Calculated properties

ZnY2O4 [C2/m], holes / r²SCAN + SOC / max. power factor/τ (T = 900 K): 21 ×10¹⁰ W/(m K² s)
ZnCuPt2Sc2 [Ibam] / r²SCAN / zz component of the Pt electric-field-gradient tensor in its principal axis system: -8.94 ×10²¹ V/m² / electric field gradient asymmetry η at the platinum nucleus: 0.24
TiMnRu2 [Fm-3m] / r²SCAN + SOC / orbital moment μ_L of Mn with magnetisation parallel to [1 1 −1]: 0.026 Bohr magnetons / orbital moment μ_L of Ru with magnetisation parallel to [1 1 −1]: 0.003 Bohr magnetons / orbital moment μ_L of Mn with magnetisation parallel to [1 −1 0]: 0.027 Bohr magnetons / orbital moment μ_L of Ru with magnetisation parallel to [1 −1 0]: -0.001 Bohr magnetons
CuSrOSe [P6_3mc] / r²SCAN + SOC / orbital magnetic moment of selenium with spins along c: -0.001 Bohr magnetons / orbital contribution to the O magnetic moment with spins oriented along the a axis: -0.007 Bohr magnetons / orbital contribution to the Se magnetic moment with spins oriented along the a axis: 0.004 Bohr magnetons
Ca2Ir2Ge2C [C2/m], 193Ir Mössbauer spectrum / r²SCAN / quadrupole splitting (QS) at the Ir site: -1.13 mm/s / zz component of the Ir electric-field-gradient tensor in its principal axis system: -6.64 ×10²¹ V/m² / electric field gradient asymmetry η at the iridium nucleus: 0.80
GaCd2CuSe4 [I-42m], holes / HSE06 + SOC / Seebeck coefficient α for a doping density of 1e+18/cm³ at 600 K: 636 μV K⁻¹ / Seebeck coefficient α for a doping density of 1e+19/cm³ at 600 K: 438 μV K⁻¹ / Seebeck coefficient α for a doping density of 1e+20/cm³ at 600 K: 249 μV K⁻¹ / Seebeck coefficient α for a doping density of 1e+21/cm³ at 600 K: 108 μV K⁻¹
alpha-PbO2 / HSE06 + SOC / Seebeck coefficient α at 300 K without doping: -297 μV K⁻¹ / Seebeck coefficient α at 600 K without doping: -160 μV K⁻¹ / Seebeck coefficient α at 900 K without doping: -125 μV K⁻¹
CuPd9Cr2 [P4/mmm] / r²SCAN + SOC / orbital magnetic moment of chromium with spins along c: 0.023 Bohr magnetons / orbital contribution to the Cr magnetic moment with spins oriented along the a axis: 0.029 Bohr magnetons
kesterite-type SnZnCu2Se4 / GW (G0W0 from HSE06) / calculated energy gap: 1.05 eV [experimental value: band gap = 1.05 eV (kesterite, 300 K, direct)]
monoclinic BiBa2SbO6, Ba on the Bi site, at the defect's most favorable μ limit / r²SCAN with HSE06 band edges / formation energy with the Fermi level at midgap: -0.44 eV
CePO4 [P6222] / r²SCAN+U / Ce RMS displacement per axis at 0 K: 0.033 Å / P RMS displacement per axis at 0 K: 0.041 Å / O RMS displacement per axis at 0 K: 0.061 Å
K8Br4Cl3 [C2/m] / HSE / calculated energy gap: 0.77 eV